Simulation summary

Q: What does HSE06 give for In₂AlGa₂P₄As (space group Cm) (-1.2% uniaxial deformation along [100])?
A: The distance from indium to the furthest atom in its first coordination sphere is 2.605 Å and the mean transverse strain ε_trans is 0.280 %.

Q: What does r2SCAN give for Fe₆In₂SnPb₃ (space group Imm2) (at 6 gigapascals) (remark: not the ground state)?
A: The distance from indium to the furthest atom in its first coordination sphere is 2.645 Å and the volume strain ε_V is -6.808 %.

Q: What does PBEsol give for GdY₂Ag₃In₃ (space group Amm2) ((001) plane strained biaxially by +1%)?
A: The distance from indium to the furthest atom in its first coordination sphere is 3.472 Å and the ε_⊥ (normal to the (001) plane) is -0.811 %.

Q: What does r2SCAN give for Hf₅TiRh₈In₂ (space group P2/m) ((100) plane strained biaxially by +2.4%)?
A: The distance from indium to the furthest atom in its first coordination sphere is 3.300 Å and the ε_⊥ (normal to the (100) plane) is -2.025 %.

Task: estimate the r2SCAN result for LaInHgS₃ (space group Cmcm) (+0.5% uniaxial deformation along [100]).
Answer: distance from indium to the furthest atom in its first coordination sphere 3.250 Å and mean transverse strain ε_trans -0.150 %

Q: What does HSE06 give for indium vanadate (space group Cmcm) (at 5 gigapascals)?
A: The distance from indium to the furthest atom in its first coordination sphere is 2.150 Å and the volume strain ε_V is -5.485 %.

Task: estimate the HSE06 result for InGaPAs (space group Pmm2) ((001) plane strained biaxially by -0.8%).
Answer: distance from indium to the furthest atom in its first coordination sphere 2.600 Å and ε_⊥ (normal to the (001) plane) 0.724 %

Q: What does r2SCAN give for AgAu₅In₄Sb₄ (space group P1̄) (at 1.5 gigapascals)?
A: The distance from indium to the furthest atom in its first coordination sphere is 2.893 Å and the volume strain ε_V is -2.019 %.

Q: What does r2SCAN give for ordered Rb₂Al₂.₅In₀.₅ (space group Imm2)?
A: The distance from indium to the furthest atom in its first coordination sphere is 2.904 Å.

Q: What does r2SCAN give for In2TeS (space group Ima2) (+1.2% biaxial strain in the (001) plane)?
A: The distance from indium to the furthest atom in its first coordination sphere is 4.266 Å and the ε_⊥ (normal to the (001) plane) is -0.974 %.

Task: estimate the r2SCAN result for InGa₃N₃Sb (space group Cm) ((001) plane strained biaxially by +2.4%).
Answer: distance from indium to the furthest atom in its first coordination sphere 2.450 Å and ε_⊥ (normal to the (001) plane) -2.625 %

Task: estimate the r2SCAN result for Ni₄CuAgIn₆ (space group P2/m) (+2.4% uniaxial deformation along [100]).
Answer: distance from indium to the furthest atom in its first coordination sphere 3.234 Å and mean transverse strain ε_trans -0.721 %